Compound & Symmetry & System & Method & Work function φ [eV] \\
\hline
(100) LaV$_{2}$Al$_{20}$ surface & Fd-3m & half a plane of Al termination above 2 Al & r2SCAN & 4.09 \\